- Pd₃As₂Se₄ (space group C2/c, #15), temperature: 300: derived from AMSET without the carriers' screening of phonons (r2SCAN's bands fitted to HSE06's, with spin-orbit coupling), and from the phonons' Boltzmann equation (r2SCAN+rVV10) dimensionless figure of merit at 600 K, optimised over electron concentration, with the phonon thermal conductivity scaled from 300 K 0.54
- La4LuBiV6O24 (space group I-4m2): DFT-r2SCAN G 35 GPa, elastic modulus (E) 96 GPa
- TlSbSe₂ (space group P2₁/c, #14), temperature: 300: r2SCAN+rVV10 κ_L along c at room temperature (r2SCAN-BTE) 0.41 W/m-K
- ZrPd2Be3 (space group P6/mmm): r2SCAN+rVV10 E_form -0.48 eV atom⁻¹
- Be₅Ir (space group F-43m, #216): time-dependent r2SCAN main EELS peak energy (TDDFT) 22.4 eV
- rock salt ThSe: DFT-PBEsol magnetization M 0.00 μB/atom
- TaS3 (space group P-1): DFT-r2SCAN (remark: only rough, in a semimetal) E_p,mid/E_p,max of the three principal plasma energies 0.62
- W₂FeSrBa₄O₁₂ (space group C2/m, #12): r2SCAN+U largest atomic magnetic moment 3.44 Bohr magnetons, magnetization 0.00 T, energetic preference for ferromagnetism over the lowest-lying alternative ordering -1 meV per magnetic atom
- (1 0 1)-oriented Ta₂PaB₃O₁₂ surface (space group C2/c, #15): DFT-r2SCAN E_surf 0.75 J m⁻²
- Ba2BiAlTe3Se2 (space group P21/c): DFT-r2SCAN magnetization M 0.00 μB/atom
- RhMg₂Sb (space group F-43m, #216): DFT-r2SCAN E_form -0.28 eV atom⁻¹
- Bi₈SiF₆ (space group P1, #1): HSEsol computed smallest direct band-gap energy E_g,dir 0.79 eV, ρ 8.21 g/cm3, E_hull (compound itself excluded from the hull) 79 meV per atom
- GeBr4 (space group P21/c): full matrix elements in PBEsol, on HSE06's bands (remark: not converged) full-matrix-element electron mobility 12 cm2/V·s
- cubic YOF (space group F-43m): a fit to the RPA's screening (on r2SCAN's bands) inverse screening radius 1.46 Å⁻¹
- fluorite-type NbH₂ (space group Fm-3m, #225): DFT-r2SCAN ρ 6.71 g/cm3, cohesive energy E_c 3.97 eV atom⁻¹, density of states at the Fermi level 0.311 per eV per atom; vs observed: cohesive energy = 4.13 eV per atom
- NbAlMg₂O₆ (space group R3, #146): DFT-r2SCAN r2SCAN-calculated ε_inf 3.74
- WSiP₃ (space group P6₃/mmc, #194): rev-vdW-DF2 computed bandgap 0.55 eV
- LaKTe₂ (space group R-3m, #166): DFT-HSE06 computed smallest direct band-gap energy E_g,dir 2.81 eV, computed SOC-corrected band gap 1.91 eV
- RbHfZr2As2Te2 (space group R-3m): a learned potential, on a structure that the potential relaxed and DFT didn't MLIP-relaxed volume (no DFT relaxation) 25.25 A^3/atom, ΔE_f with both energy and relaxation from an ML potential instead of DFT -1.164 eV atom⁻¹, energy relative to competing phases from a machine-learning potential, on a geometry optimized with the potential but not with DFT 45 meV per atom
- Ga₂HgSiSb₄ (space group I-42m, #121): r2SCAN+rVV10 magnetization M 0.00 μB/atom
- Na2Cu2SeS (space group P-6m2): r2SCAN+rVV10 with independent particles and HSE06's gap spread of the absorption onset energy E_onset between polarisations 2.79 eV, ε_∞ (IPA) 6.23, maximum theoretical power conversion efficiency (PCE) of a solar absorber layer 500 nm thick 31.7 %, absorption coefficient at 589 nm 4.67 per μm
- Ga₂MgGeN₄ (space group Pmn2₁, #31): DFT-r2SCAN computed smallest direct band-gap energy E_g,dir 2.80 eV
- Hg₃As₂S₆ (space group P-3, #147): r2SCAN+rVV10 bulk modulus B 14 GPa
- CaSiTeO₆ (space group P-31c, #163): DFT-r2SCAN magnetization M 0.00 μB/atom